Task: estimate the HSE06+BSE result for rutile-type zirconia.
Answer: n at 589 nm including e–h interaction 2.303
Experiment gives ZrO2 (phase not stated) a refractive index of 2.13.

Task: estimate the HSE06+BSE result for Mg$_{2}$CdZnS$_{4}$ [P3m1, No. 156] (P3m1-type order, 20% pairs of dissimilar atoms).
Answer: n at 589 nm including e–h interaction 2.401